r2SCAN + T-matrix and Boltzmann transport gives a zirconium-on-gallium substitution (ZrGa) in IGZO (ZnInGaO4) (R3m) (single-mode RTA at T = 300 K, ordered approximant, net defect charge +1 e, 1×10²⁶ defects/m³, e-ph scattering omitted) (remark: this method missed its lab check on dopants that give free carriers; the defect's scattering is probably a little low; the real, disordered material conducts heat much less well) a Λph at 50% cumulative κph of 170 nm.